DFT results

1. C [Fd-3m], Pd on C's site: r2SCAN meta-GGA Bader charge of the Pd atom (defect charge +2) 0.55 e, Bader charge of the Pd atom (defect charge +1) 0.50 e, Bader charge of the Pd atom (defect charge -2) 0.28 e
2. cuprite Cu2O, Pd_Cu: r2SCAN meta-GGA Bader charge of the Pd atom (defect charge +1) 0.31 e, Bader charge of the Pd atom (defect charge 0) 0.20 e, Bader charge of the Pd atom (defect charge -1) 0.01 e
3. A-type La2O3, Pd_i: r2SCAN meta-GGA Bader charge of the Pd atom (defect charge +4) 1.25 e, Bader charge of the Pd atom (defect charge +3) 0.98 e, Bader charge of the Pd atom (defect charge +2) 0.74 e, Bader charge of the Pd atom (defect charge +1) 0.45 e, Bader charge of the Pd atom (defect charge 0) -0.01 e